DFT results

DD-PBE0 on HSE06 geometries predicts that cobalt at an interstitial site (Co_i) in alpha-GaN (charge +2, spin 3/2, about C3v symmetry, nucleus: Ga with 4 N at 1.84 to 2.09 Å and 1 Co at 2.33 Å, 2.33 Å from the atom with the most spin, mean of 3 alike) (remark: the isotropic part lacks core polarization) has an isotropic hyperfine parameter a(⁶⁹Ga) of -15.8 MHz and a ⁶⁹Ga anisotropic hyperfine parameter b (A∥ = a + 2b) of 0.59 MHz.